Computed values

r²SCAN+rVV10 run on clean CoSi2(111) terminated by a Si-Co-Si trilayer, reaction C4H9S* → C4H8 + SH* at a full inhibitor layer of butanethiol (bound by BuSH → C4H9S* + H*; 3.6 per nm²), surface cell area 1.10 nm² finished: length of the new H-S bond in the product = 1.36 Å
r²SCAN+rVV10 run on bare Ir(111) slab, reaction C4H9S* → C4H8 + SH* at a full inhibitor layer of butanethiol (bound by BuSH → C4H9S* + ½ H2; 5.7 per nm²), surface cell area 1.59 nm² finished: length of the new H-S bond in the product = 1.36 Å
r²SCAN+rVV10 run on pristine TiN(100), reaction C8H17S* → C8H16 + SH* at a full inhibitor layer of 1-octanethiol (bound by OctSH → C8H17S* + ½ H2; 5.6 per nm²), surface cell area 1.78 nm² finished: length of the new H-S bond in the product = 1.35 Å
r²SCAN+rVV10 run on bare Ru(0001) slab, reaction C8H17S* → C8H16 + SH* at a full inhibitor layer of 1-octanethiol (bound by OctSH → C8H17S* + ½ H2; 5.7 per nm²), surface cell area 1.57 nm² finished: length of the new H-S bond in the product = 1.37 Å